Calculated properties

Compound; Symmetry; Functional; Result
MnGe6Se8; R-3; r²SCAN+rVV10; "nearest neighbours (Ge–Se) 2.51 Å; nearest neighbours (Mn–Se) 2.55 Å"
Sr2ZnSi3; Fmmm; r2SCAN; "nearest neighbours (Si–Si) 2.37 Å; nearest neighbours (Zn–Si) 2.38 Å; nearest neighbours (Sr–Si) 3.30 Å; nearest neighbours (Sr–Zn) 3.35 Å"